Simulation summary

Q: What does PBEsol give for the Pt_Ge defect in Fe3Ge (Fm-3m) (1 in 8)?
A: The D(E) averaged from about 0.4 eV below to about 0.4 eV above E_F is 0.926 states/eV per atom, the spin polarisation in the vicinity of the Fermi level is -12.40 % and the largest single-site spin moment (m_max) is 2.546 μB.

Task: estimate the PBEsol result for the Mn_Ni defect (next to 12 Ni) in Ni3Fe (P4/mmm) (1 in 24).
Answer: D(E) averaged from about 0.4 eV below to about 0.4 eV above E_F 1.186 states/eV per atom, spin polarisation in the vicinity of the Fermi level -39.81 %, total magnetic moment per cell 37.8 μB and largest single-site spin moment (m_max) 3.128 μB

Q: What does BLYP give for the (100) surface plane of BaIrRhP2 (I-4m2) (3.9 Å film) (remark: doubtful: it includes the strain energy of another functional's geometry)?
A: The surface energy γ is 0.64 J m⁻².

Q: What does PBEsol give for Zr substituting for Ta (10-fold site) in Ta2RuSi2 (C2/m) (1 in 12)?
A: The D(E) averaged from about 0.4 eV below to about 0.4 eV above E_F is 0.479 states/eV per atom.

Task: estimate the PBEsol result for the neutral Pd_As defect in Pd4Cu3As (I4/mmm) (32-atom cell).
Answer: D(E) averaged from about 0.4 eV below to about 0.4 eV above E_F 0.417 states/eV per atom

Task: estimate the PBEsol result for Yb2Ni4SnPb (P4/mmm).
Answer: E_f -0.14 eV per atom

Task: estimate the PBEsol result for the neutral Cr_Pd defect (next to 4 Cr and 8 Pd) in VCrPd6 (P4/mmm) (32-atom cell, from the pure elements).
Answer: formation energy 1.25 eV

Q: What does PBEsol give for a thin (100)-oriented layer of Ta7Mo (about 9 Å thick ({110} on the underlying cubic axes), with W for the outermost Mo)?
A: The mean NN distance is 2.726 Å, the z_max − z_min of the atomic positions is 6.902 Å and the shortest interatomic distance between a substituted site and the remainder of the film is 2.692 Å.

Q: What does HSE06 give for the (101) surface plane of Nb5WMn4 (P4/mmm) (12.0 Å film)?
A: The magnetization M is 0.36 Bohr magnetons per atom.

Q: What does rVV10 give for the Se_I defect (site 2 of 5) in CdI2 (P-3m1) (1 in 30)?
A: The total magnetic moment per cell is 1 μB and the largest single-site spin moment (m_max) is 0.453 μB.

Task: estimate the r2SCAN result for the (110) surface of Mg5ZnO6 (P-4m2) (7.9 Å film).
Answer: surface energy γ 1.11 J m⁻²

Q: What does SOGGA give for the neutral Vac_O defect in AcMnOTe2 (C2/m) (30-atom cell) (remark: not the ground state)?
A: The D(E) averaged from about 0.4 eV below to about 0.4 eV above E_F is 0.382 states/eV per atom, the spin polarisation in the vicinity of the Fermi level is 10.09 %, the total magnetic moment per cell is 24.66 μB and the largest single-site spin moment (m_max) is 4.064 μB.

Task: estimate the r2SCAN result for Mg3HfTi2N6 (C2/m).
Answer: theoretical electronic band gap 0.89 eV

Task: estimate the PBEsol result for the (001) surface of Y5AsSb4 (I4/mmm) (15.1 Å film).
Answer: surface energy γ 0.64 J m⁻²

Task: estimate the PBEsol result for the Pd_Pt defect in TiCoPtAl (R3m) (1 in 8).
Answer: total magnetic moment per cell 0.001 μB and largest single-site spin moment (m_max) 1.240 μB

Q: What does r2SCAN give for the neutral Se_Te defect in ZrPtSe2Te2 (P-3m1) (24-atom cell, from the pure elements) (remark: doubtful: it includes the strain energy of another functional's geometry)?
A: The formation energy is -0.10 eV.

Q: What does r2SCAN+D3(BJ)-ATM give for the Ge_B defect (site 2 of 2) in β-CuB4O7 (1 in 16)?
A: The total magnetic moment per cell is 3 μB and the largest single-site spin moment (m_max) is 0.586 μB.

Q: What does PBEsol give for the (100) surface plane of YWN3 (Ama2) (3.7 Å film)?
A: The ionization potential is 4.29 eV.

Q: What does HSE06 give for the neutral O_i defect in K3ZrTa2O9 (P-3m1) (45-atom cell)?
A: The D(E) averaged from about 0.4 eV below to about 0.4 eV above E_F is 0.375 states/eV per atom.

Task: estimate the PBEsol result for the (100) surface of Ba2Ca2SbBiS (I4mm) (5.2 Å film).
Answer: ionization potential 3.11 eV

Q: What does PET-OMat-S (machine-learned potential) give for the neutral Vac_Si defect (12-fold site) in Ti2MoC2Si (P3m1) (48-atom cell, from the pure elements)?
A: The formation energy is 1.64 eV.

Task: estimate the HSEsol result for the (10-10) surface of Ti2Cu3Si (P63/mmc) (8.4 Å film).
Answer: WF 3.94 eV

Q: What does HSE03 give for the (010) surface plane of Sc5HfN6 (C2/m) (9.5 Å film)?
A: The theoretical electronic band gap is 0.00 eV.

Q: What does r2SCAN give for a thin (001)-oriented layer of TiCoGa2 (about 9 Å thick (on the ordered crystal's own axes), with Si for the outermost Ga)?
A: The WF is 4.67 eV.

Task: estimate the r2SCAN+D4 result for a freestanding sheet of CuTeSeCl (P2_1/c) (1 layer).
Answer: cleaving energy 0.31 J m⁻²

Q: What does HSE06 give for Rb2Na2Cd2Te3Se (Pm) (remark: doubtful: it includes the strain energy of another functional's geometry)?
A: The mixing enthalpy with respect to P2/m RbNaCdTe2 and P2/m RbNaCdSe2 is 2.500 meV/atom.

Task: estimate the HSE06 result for a thin (001)-oriented layer of CdHfF6 (about 8 Å thick).
Answer: theoretical minimum direct band gap 7.623 eV

Q: What does HSE03+SOC give for the (101) surface plane of IrIn2 (I4/mcm) (10.7 Å film) (remark: doubtful: it includes the strain energy of another functional's geometry)?
A: The surface energy γ is 0.81 J m⁻².

Q: What does HSE03 give for Cs2KCdF6 (C2/m)?
A: The D(E) averaged from about 0.4 eV below to about 0.4 eV above E_F is 0.531 states/eV per atom.

Q: What does optB86b-vdW give for a freestanding sheet of Hf2TiSe4Te2 (C2/m) (2 layers)?
A: The WF is 5.23 eV.

Task: estimate the LDA result for a freestanding sheet of SnTe (Pnma) (1 layer).
Answer: ionization potential 4.40 eV

Task: estimate the HSE06 result for Cs2K2NiO4 (Cm).
Answer: magnetization M 0.22 Bohr magnetons per atom